HSE06 predicts that RhAsSe (space group P213) (+0.75% biaxial strain in the (111) plane) has a calculated E_g^dir of 1.960 eV.